Calculated properties

When an O atom (bonded to 1 In and 2 Ga; to 1 In, 1 Ga and 1 Zn without the defect; 2.55 Å from the defect) at an O vacancy holding one H (charge -1; as H on metal; the missing O was bonded to 1 In, 1 Ga and 1 Zn; nearest metals Zn at 1.5 Å, Ga at 1.9 Å, In at 2.2 Å, Zn at 2.7 Å and In at 3.1 Å) in low-density amorphous structure of InGaZnO4 at 5.24 grams per cubic centimetre is calculated with r2SCAN (remark: such values missed their lab check; a learned potential made the glass; metals trap two of the electrons, and in HSE06 such forms are almost never as stable as charge +1), the ¹⁷O quadrupolar coupling constant C_Q is 5.30 MHz and the quadrupolar asymmetry parameter η_Q is 0.28.